Cl substituting for Si at the coincidence interface of C54 TiSi2(001) with Ti-terminated TiN(111) (most stable site, one solute atom per 1.38 nm², matched at 7:19 surface cells, rotated by 4.2°, TiN strained by -3.1% and -3.6%, with a the shortest axis and c the longest) was studied in r²SCAN (remark: an idealized interface, with no sites tried inside the TiN; may not be fully relaxed; the host has moments that may be an artifact; the interface was relaxed in a higher electronic state), where its shortest Cl-Ti distance from the solute equals 2.39 Å, its shortest Cl-Si distance from the solute equals 2.72 Å, its Bader charge of the Cl solute equals -0.92 e, its Hirshfeld magnetic moment of the Cl solute equals 0.00 μB and its Voronoi volume of the Cl solute equals 14.8 Å³.